First-principles data

At the r2SCAN level, MnSiN2 (Pna21) (at 600 K) shows a 50% thermal conductivity accumulation frequency of 75 cm⁻¹ and a 90% thermal conductivity accumulation frequency of 148 cm⁻¹.

At the r2SCAN level, monoclinic double perovskite Sr$_{2}$CaMoO$_{6}$ (absolute temperature 300 K) shows a 50% thermal conductivity accumulation frequency of 53 cm⁻¹ and a 90% thermal conductivity accumulation frequency of 222 cm⁻¹.

At the r2SCAN level, FeTeS (Pmn2$_{1}$, no. 31) (absolute temperature 300 K) shows a 50% thermal conductivity accumulation frequency of 78 cm⁻¹ and a 90% thermal conductivity accumulation frequency of 158 cm⁻¹.

According to r2SCAN, Cu$_{3}$CdTi$_{4}$O$_{12}$ (Im-3, no. 204) (absolute temperature 300 K) has a 50% thermal conductivity accumulation frequency of 182 cm⁻¹ and a 90% thermal conductivity accumulation frequency of 327 cm⁻¹.